| Formula | Space group | Functional | K0 [GPa] |
|---|---|---|---|
| Ti4In3 | P63/m | DFT-r2SCAN | 94 |